Computed values

According to PBEsol, In3AlSbAs3 in P3m1 has a frequency of the lowest Γ-point optical mode (negative values denote imaginary frequencies) of 29.10 1/cm.